Relaxed structures from a DFT study of a neutral As atom on Si's site in clean Si(001)-2×1, with its top layer of Sb

They can include metastable forms and reference structures, such as a clean host or a free molecule. Learned potentials proposed many of the starting structures, and made any amorphous part.

A slab (AsH32Sb16Si207, net moment 1 μB), relaxed in r2SCAN+rVV10 with the first 64 atoms held:
256
Lattice="15.3748 0 0 0 15.3748 0 0 0 32.5" pbc="T T F"
H 1.133 1.922 6
H 2.711 1.922 6
H 4.977 1.922 6
H 6.554 1.922 6
H 8.82 1.922 6
H 10.398 1.922 6
H 12.664 1.922 6
H 14.242 1.922 6
H 1.133 5.766 6
H 2.711 5.766 6
H 4.977 5.766 6
H 6.554 5.766 6
H 8.82 5.766 6
H 10.398 5.766 6
H 12.664 5.766 6
H 14.242 5.766 6
H 1.133 9.609 6
H 2.711 9.609 6
H 4.977 9.609 6
H 6.554 9.609 6
H 8.82 9.609 6
H 10.398 9.609 6
H 12.664 9.609 6
H 14.242 9.609 6
H 1.133 13.453 6
H 2.711 13.453 6
H 4.977 13.453 6
H 6.554 13.453 6
H 8.82 13.453 6
H 10.398 13.453 6
H 12.664 13.453 6
H 14.242 13.453 6
Si 0 1.922 6.968
Si 3.844 1.922 6.968
Si 7.687 1.922 6.968
Si 11.531 1.922 6.968
Si 0 5.766 6.968
Si 3.844 5.766 6.968
Si 7.687 5.766 6.968
Si 11.531 5.766 6.968
Si 0 9.609 6.968
Si 3.844 9.609 6.968
Si 7.687 9.609 6.968
Si 11.531 9.609 6.968
Si 0 13.453 6.968
Si 3.844 13.453 6.968
Si 7.687 13.453 6.968
Si 11.531 13.453 6.968
Si 0 0 8.327
Si 3.844 0 8.327
Si 7.687 0 8.327
Si 11.531 0 8.327
Si 0 3.844 8.327
Si 3.844 3.844 8.327
Si 7.687 3.844 8.327
Si 11.531 3.844 8.327
Si 0 7.687 8.327
Si 3.844 7.687 8.327
Si 7.687 7.687 8.327
Si 11.531 7.687 8.327
Si 0 11.531 8.327
Si 3.844 11.531 8.327
Si 7.687 11.531 8.327
Si 11.531 11.531 8.327
Si 1.922 0 9.682
Si 5.766 0 9.687
Si 9.609 0 9.681
Si 13.452 0.001 9.686
Si 1.922 3.844 9.682
Si 5.766 3.844 9.687
Si 9.609 3.844 9.682
Si 13.453 3.844 9.687
Si 1.922 7.687 9.682
Si 5.766 7.687 9.687
Si 9.609 7.687 9.682
Si 13.453 7.687 9.687
Si 1.922 11.531 9.682
Si 5.766 11.531 9.687
Si 9.61 11.531 9.681
Si 13.453 11.531 9.686
Si 1.922 1.922 11.038
Si 5.766 1.922 11.048
Si 9.61 1.922 11.037
Si 13.453 1.922 11.048
Si 1.922 5.765 11.038
Si 5.766 5.765 11.048
Si 9.61 5.766 11.038
Si 13.453 5.766 11.048
Si 1.922 9.609 11.038
Si 5.766 9.609 11.048
Si 9.61 9.609 11.037
Si 13.453 9.609 11.048
Si 1.921 13.453 11.039
Si 5.766 13.453 11.048
Si 9.609 13.453 11.037
Si 13.451 13.453 11.045
Si 0.006 1.921 12.402
Si 3.839 1.921 12.402
Si 7.695 1.921 12.402
Si 11.525 1.921 12.402
Si 0.006 5.766 12.402
Si 3.839 5.765 12.402
Si 7.694 5.765 12.402
Si 11.525 5.765 12.402
Si 0.006 9.61 12.402
Si 3.839 9.61 12.401
Si 7.695 9.61 12.401
Si 11.525 9.609 12.402
Si 0.002 13.453 12.398
Si 3.838 13.453 12.401
Si 7.694 13.453 12.401
Si 11.525 13.453 12.401
Si 3.836 -0.001 13.761
Si 7.698 -0.001 13.761
Si 11.521 -0.001 13.761
Si 0.01 3.843 13.761
Si 3.836 3.843 13.761
Si 7.698 3.843 13.761
Si 11.522 3.843 13.761
Si 0.01 7.688 13.761
Si 3.836 7.688 13.761
Si 7.698 7.688 13.76
Si 11.522 7.687 13.761
Si 0.006 11.533 13.758
Si 3.836 11.531 13.761
Si 7.698 11.532 13.761
Si 11.522 11.531 13.761
Si 0.007 15.373 13.759
Si 5.768 -0.001 15.101
Si 9.61 -0.001 15.141
Si 13.451 0.001 15.102
Si 1.923 3.843 15.138
Si 5.768 3.843 15.1
Si 9.61 3.843 15.141
Si 13.453 3.843 15.101
Si 1.923 7.688 15.138
Si 5.768 7.688 15.1
Si 9.61 7.688 15.14
Si 13.453 7.688 15.101
Si 1.92 11.535 15.133
Si 5.768 11.532 15.101
Si 9.61 11.532 15.141
Si 13.451 11.53 15.102
Si 1.92 15.371 15.134
Si 5.768 5.765 16.449
Si 1.919 1.916 16.498
Si 5.768 1.921 16.451
Si 9.61 1.921 16.508
Si 13.45 1.923 16.455
Si 1.926 5.765 16.505
Si 9.61 5.765 16.507
Si 13.454 5.765 16.452
Si 1.919 9.615 16.497
Si 5.768 9.61 16.451
Si 9.61 9.61 16.508
Si 13.45 9.608 16.455
Si 1.929 13.453 16.505
Si 5.771 13.453 16.454
Si 9.61 13.453 16.51
Si 13.454 13.453 16.452
Si 3.869 1.913 17.826
Si 7.661 1.919 17.84
Si 11.558 1.923 17.845
Si 15.347 1.919 17.835
Si 3.877 5.766 17.838
Si 7.659 5.765 17.838
Si 11.561 5.765 17.84
Si 15.349 5.765 17.835
Si 3.867 9.619 17.825
Si 7.66 9.611 17.84
Si 11.557 9.607 17.845
Si 15.346 9.61 17.835
Si 3.881 13.453 17.841
Si 7.661 13.453 17.845
Si 11.562 13.453 17.84
Si 15.351 13.452 17.831
Si 3.897 0.001 19.2
Si 7.65 0.001 19.205
Si 11.576 -0.001 19.202
Si 3.879 3.833 19.184
Si 7.647 3.842 19.197
Si 11.57 3.849 19.207
Si 15.335 3.842 19.192
Si 3.879 7.699 19.181
Si 7.648 7.687 19.196
Si 11.569 7.681 19.207
Si 15.335 7.688 19.193
Si 3.896 11.531 19.199
Si 7.649 11.529 19.204
Si 11.575 11.531 19.201
Si 15.341 11.533 19.192
Si 15.342 15.371 19.192
Si 1.93 -0.001 20.466
Si 9.614 0 20.479
Si 1.924 3.841 20.465
Si 9.602 3.841 20.485
Si 1.924 7.69 20.464
Si 9.602 7.687 20.486
Si 1.929 11.532 20.466
Si 9.613 11.529 20.479
Si 5.755 3.82 20.616
Si 13.458 3.841 20.638
Si 5.754 7.712 20.613
Si 13.458 7.689 20.638
Si 13.463 11.535 20.634
Si 13.464 15.368 20.634
Si 5.774 0.006 20.652
Si 5.773 11.527 20.651
Si 1.935 1.92 21.791
Si 9.618 1.921 21.811
Si 1.919 5.766 21.786
Si 9.626 5.764 21.816
Si 1.934 9.61 21.791
Si 9.617 9.608 21.811
Si 1.93 13.452 21.793
Si 9.611 13.452 21.805
Si 5.675 5.768 21.92
Si 13.474 1.914 22.025
Si 13.46 5.764 22.027
Si 5.784 9.602 22.047
Si 13.473 9.615 22.026
Si 5.772 13.453 22.039
Si 13.463 13.452 22.035
Si 5.787 1.929 22.05
Si 11.45 1.908 23.249
Si 3.723 5.766 23.247
Si 11.447 9.619 23.25
Si 0.128 1.92 23.253
Si 3.742 1.922 23.255
Si 7.824 1.947 23.29
Si 0.115 5.765 23.253
As 7.752 5.76 23.3
Si 11.439 5.762 23.28
Si 0.127 9.612 23.253
Si 3.741 9.607 23.254
Si 7.82 9.583 23.286
Si 0.123 13.452 23.255
Si 3.737 13.453 23.256
Si 7.803 13.453 23.267
Si 11.429 13.45 23.256
Sb 0.456 -0.001 24.938
Sb 3.404 0.001 24.938
Sb 0.454 3.843 24.935
Sb 3.402 3.846 24.935
Sb 0.45 7.688 24.935
Sb 3.399 7.685 24.936
Sb 11.184 7.708 24.949
Sb 0.458 11.53 24.939
Sb 3.406 11.529 24.938
Sb 11.099 11.531 24.942
Sb 11.103 15.371 24.94
Sb 8.158 0.006 24.957
Sb 11.191 3.817 24.95
Sb 8.153 11.522 24.955
Sb 8.279 3.794 25.059
Sb 8.271 7.729 25.051
